DFT results

We ran ωB97M-V//ωB97X-D3(BJ) on gaseous AlF2I (name: difluoroiodoaluminium) and found that its I 5p share of the orbital emptied by vertical ionization is 95 % and its root-mean-square radius of the orbital emptied by vertical ionization is 1.5 Å.
We ran LAK with a full core hole on r2SCAN geometries on an O atom (neighbours Zn at 1.93 Å (which has 4 O), In at 2.04 Å (5 O), In at 2.20 Å (6 O)) in a-In–Ga–Zn–O with cation ratio In:Ga:Zn = 1:2:1 (defect-free, melt-quenched sample 1, broadened by 1 eV, energy scale aligned to the experimental peak of ZnO) (remark: such values missed their lab check; a learned potential made the glass) and found that its onset of the O K-edge absorption (where the cross-section reaches 0.25 Mb) is 531.00 eV, its centroid of the O K-edge absorption (over 528 to 548 eV) is 538.11 eV, its peak energy of the O K-edge absorption (1st of 2 peaks) is 533.6 eV and its peak energy of the O K-edge absorption (2nd of 2 peaks) is 538.8 eV.
When the gas-phase reaction Al(CH3CH(CH3)O)Cl2 → AlCl2 + CH3CH(CH3)O is calculated with a collision-limit estimate on ωB97M(2)//PBE0-D3(BJ) with Lindemann falloff (remark: not checked against measurements), the log10 of an upper bound on the rate constant in s⁻¹ (300 °C, in 100 Pa of N2) is -23.9.
We ran harmonic transition-state theory on r2SCAN+rVV10//rev-vdW-DF2 on the reaction CH3C(C)CC(CH2)CH2* + O* → CH3C(C)CC(CH)CH2* + OH* on Ru(10-15) (remark: the same calculation in rev-vdW-DF2 missed its lab check on barriers) and found that its log10 of the forward rate constant in s⁻¹ (200 °C, per site at unit coverages) is -2.6, its log10 of the forward rate constant in s⁻¹ (300 °C, per site at unit coverages) is 0.2, its log10 of the forward rate constant in s⁻¹ (400 °C, per site at unit coverages) is 2.2 and its log10 of the backward rate constant in s⁻¹ (300 °C, per site at unit coverages) is 2.1.
When the dissociation of adsorbed AlHBr into adsorbed AlH and Br on Mo(110) is calculated with harmonic transition-state theory on RPBE//rev-vdW-DF2 (remark: no saddle, as the path falls straight to the products), the log10 of the backward rate constant in s⁻¹ (300 °C, per site at unit coverages) is 9.4.
When the aqueous-phase attack of the OH⁻ ion that cleaves the Si–N bond of Si(NHSiH3)2(NH2)-NH2 (a cluster representing silicon nitride) (associative pathway, 3 additional explicit waters, etchant concentration 1 mol/L) is calculated with ωB97M-V/C-PCM//B3LYP-D4 (remark: this method missed its lab check; the change with temperature is unreliable; ωB97M-V's Si-N barriers are far below those from measured etch rates), the log10 of the Eyring rate per bond in s⁻¹ (80 °C, 1 mol/L of etchant) is 2.1.
When wurtzite AlN with Be on 12.5% of the cation sites and Si on 12.5% of the cation sites (stress-free, one quasi-random Al36Be6Si6N48 cell, single domain) is calculated with r2SCAN (remark: the same calculation in r2SCAN+rVV10 missed its lab check), the piezoelectric constant d33 is 4.1 pm/V, the piezoelectric constant d31 is -1.7 pm/V, the piezoelectric constant d15 is -1.9 pm/V and the piezoelectric constant d33,f of a clamped film (along c) is 3.15 pm/V.
When gaseous ReS3⁻ (singlet, anion of: rhenium trisulfide) is calculated with ωB97X-D3(BJ), the Hirshfeld charge on the Re atom is 0.04 e and the Hirshfeld charge on each S atom is -0.35 e.
When a Zn atom (bonded to 4 O; 2.38 Å from the defect) at an O vacancy holding two H (charge +2; as one H on metal and a hydroxyl; the missing O was bonded to 2 Ga and 1 Zn; nearest metals Ga at 1.8 Å, Zn at 2.0 Å, Ga at 2.7 Å, Zn at 3.1 Å and Zn at 3.6 Å) in amorphous InGaZnO4 of low density (5.24 g/cm³) is calculated with r2SCAN (remark: such values missed their lab check; a learned potential made the glass), the quadrupole coupling C_Q of ⁶⁷Zn is -29.5 MHz and the field-gradient asymmetry η is 0.52.
When SiClF adsorbed on Si-terminated NiSi2(111) is calculated with optB88-vdW//rev-vdW-DF2 (remark: the same calculation in rev-vdW-DF2 missed its lab check), the formation energy (against HF(g), SiH4(g), HCl(g) and H2(g)) is -2.32 eV.
We ran PBE0-D3(BJ)//ωB97X-D3(BJ) on Nb⁻ production from gas-phase NbI by electron attachment with I atom loss (remark: not checked against measurements; includes a large, rough spin-orbit shift; an atom's spin-orbit lowering may be too small) and found that its thermochemical threshold energy at 0 K is 2.68 eV.
We ran r2SCAN on orthorhombic nickel monosilicide in Pnma (MnP structure with b < a < c, sheared on the (010) plane in the [100] direction, remaining stresses relaxed to zero) and found that its volume change (at 16.4% shear strain) is 1.7 %, its volume change (at 17.5% shear strain) is 1.8 %, its volume change (at 18.4% shear strain) is 1.6 %, its volume change (at 19.2% shear strain) is -2.2 % and its volume change (at 21% shear strain) is -2.1 %.
We ran rev-vdW-DF2 on the reaction AlCpCl2* → AlCpCl* + Cl* on Al-terminated θ-CuAl2(001) (remark: the saddle has no imaginary mode on a rigid slab) and found that its Al-Cl distance in the transition state (breaking bond) is 3.23 Å, its net Bader charge on the adsorbate in the transition state is -1.78 e and its zero-point correction to the forward barrier is -0.04 eV.
We ran rev-vdW-DF2 on the reaction between surface-bound N2H4 and one fluorine adatom to give NH2NH and HF, both adsorbed, on the N-terminated (10-11) face of epsilon-phase TaN (remark: a reactant or product has no intact minimum) and found that its N-H distance in the transition state (breaking bond) is 2.27 Å, its H-F distance in the transition state (forming bond) is 0.95 Å, its magnitude of the transition state's imaginary frequency (rigid slab) is 285 cm-1, its net Bader charge on the adsorbate in the transition state is -0.52 e and its zero-point correction to the forward barrier is -0.11 eV.
When the isolated neutral S–Ag diatomic system (lowest state found, impact parameter b = 0, vs. Ecm) is calculated with scalar-relativistic PBE0 (remark: not checked against measurements), the distance of closest approach (at 1000 eV) is 0.556 Å and the distance of closest approach (at 3000 eV) is 0.3794 Å.
We ran HSE06 on Ge_Te in alpha-molybdenum(IV) telluride (remark: a lower state may be missing) and found that its zero phonon line (hole capture at charge -1) is 0.92 eV, its relaxation energy (hole capture at charge -1) is 0.41 eV, its mean phonon energy (hole capture at charge -1) is 15 meV, its lower bound on the Huang Rhys factor (hole capture at charge -1) is 27.7, its classical barrier to nonradiative capture (hole capture at charge -1) is 0.17 eV and its emission peak if radiative (hole capture at charge -1) is 0.52 eV.
When F absorbed interstitially just under the (111) surface of Cu (2.0 × 10¹⁴ F atoms/cm², most stable position down to a depth of 2.15 Å) is calculated with rev-vdW-DF2, the height of F above the clean surface's top atoms is -1.02 Å, the distance from F to the nearest Cu is 2.00 Å and the Bader charge of F is -0.73 e.
When aqueous In-N scission with OH⁻ as the etching species (In(OH)2(H2O)-NHIn(OH)2(H2O) cluster for InN) (explicit solvation by 3 extra waters, 1 molar etchant, hydrolytic mechanism) is calculated with LC-ωPBE-D3(BJ)/SMD//B3LYP-D4 (remark: this method missed its lab check; includes the metal's uptake of water; the metal may hold too few waters; forms with a further bridge, which can be much lower, were left out), the Gibbs energy of the reactant complex relative to the separated reactants (25 °C) is -38.7 kJ/mol, the Gibbs energy of the transition state relative to the separated reactants (In-N breaks, 25 °C) is 17.5 kJ/mol and the Gibbs energy of the product complex relative to the separated reactants (25 °C) is -43.9 kJ/mol.
We ran B2GP-PLYP-D3(BJ)//ωB97X-D3(BJ) on electron-impact ion-pair formation from gas-phase TiOBr2 giving TiOBr⁺ and Br⁻ (remark: not checked against measurements) and found that its thermochemical threshold energy at 0 K is 8.57 eV.
We ran LDA on polar orthorhombic (Pca21) Hf0.5Zr0.5O2 with V on 12.5% of the cation sites and compensating vacancies on 3.12% of the cation sites (stress-free, one quasi-random Zr14Hf13V4O64 cell, uniform polarization reversal with oxygen crossing the cation planes, through Pbcm) (remark: not checked against measurements) and found that its switching barrier is 115.8 meV per formula unit, its energy of the reversed state relative to the start, with the dopants left in place is 0.7 meV per formula unit and its spontaneous polarization (half the charge switched along c) is 80.4 μC/cm².
We ran PBEsol + harmonic transition-state theory on rescaled RPBE geometries and vibrations on N_i migration in cubic elemental iron in Im-3m (FM order, N2 atmosphere at 1 bar, ideal dilute solution model, compound phases excluded) (remark: the same calculation in RPBE missed its lab check on diffusivities) and found that its log10 of the permeability in atoms/(m s) (100 °C) is 9.4, its log10 of the permeability in atoms/(m s) (400 °C) is 13.3 and its log10 of the permeability in atoms/(m s) (800 °C) is 15.1.
We ran r2SCAN+rVV10//rev-vdW-DF2 on an adlayer of NH3 on Al-terminated γ-TiAl(110) (1.37 nm² cell) (remark: not checked against measurements; the program warned about an electronic state; the slab's lower magnetic state isn't used) and found that its mean adsorption energy per adsorbate (negative if bound) (6.6 per nm²) is -0.47 eV.
When the aqueous cleavage of the Si-N bond of Si(CH3)(NH2)2-NHSiH3 (a cluster model of SiCN) by OH⁻ (3 further explicit waters, etchant at 1 mol/L, associative path) is calculated with ωB97M-V/SMD//B3LYP-D4 (remark: this method missed its lab check; the change with temperature is unreliable; ωB97M-V's Si-N barriers are far below those from measured etch rates), the Gibbs energy barrier at 80 °C (largest rise from the reactants or any minimum reached first) is 85.7 kJ/mol and the log10 of the Eyring rate per bond in s⁻¹ (80 °C, 1 mol/L of etchant) is 0.2.
We ran r2SCAN+rVV10 on an I atom (in HfI3; bonded to Hf) of reacted HfI4 (split into HfI3 (on Hf and O) and I (on Hf)) on hydroxylated monoclinic HfO2(-111) surface (2.3 terminal OH/nm², 2.3 bridging OH/nm²) (surface concentration Γ = 0.76 nm⁻²) (remark: other products may be lower) and found that its bond length I-Hf is 2.73 Å and its height above the adsorbate-free surface's top heavy atom is 2.8 Å.